{"compound": "monoclinic Ca2MoO8W", "space_group": "No. 13", "system": "2 + 2 superlattice", "method": "GGA-PBEsol", "enthalpy of formation [eV/atom]": -2.6}